crystal & symmetry & case & theory & remark & formation energy [eV per atom] \\
\hline
monoclinic Co$_2$FePt & C2/m, #12 & - & LDA & - & 0.00 \\
tetragonal CdCuS$_4$ScZn & I-4, #82 & - & PBEsol & - & -0.94 \\
RuCuAl4 & I422 & - & r²SCAN & - & -0.33 \\
triclinic Na$_3$S$_4$Se$_2$Y$_3$ & P-1, #2 & - & TPSS & doubtful: it includes the strain energy of another functional's geometry & -1.91 \\
trigonal GeSSe & P3m1, #156 & free-standing 2D crystal, 1L & PET-OMat-S+D3(BJ) (machine-learned potential) & - & -0.16 \\
MgCo6Si6 & P6/mmm & - & RPBE & doubtful: it includes the strain energy of another functional's geometry & -0.41 \\
monoclinic In$_2$Se$_3$TeZn & Cm, #8 & - & PET-OMat-S (machine-learned potential) & - & -0.54 \\
rhombohedral lanthanum titanium trioxide & R-3c, #167 & - & SCAN & doubtful: it includes the strain energy of another functional's geometry & -3.59 \\
orthorhombic FeInS$_4$Sc & Imma, #74 & - & PBEsol & doubtful: it includes the strain energy of another functional's geometry & -0.92 \\
monoclinic InMgO$_5$P & P2$_1$/c, #14 & - & r²SCAN & - & -2.41 \\
hexagonal BrMoP & P6$_3$mc, #186 & - & PBE+D3(BJ) & - & -0.31 \\
orthorhombic C$_3$NbTa$_2$ & Immm, #71 & - & PBEsol & - & -0.67 \\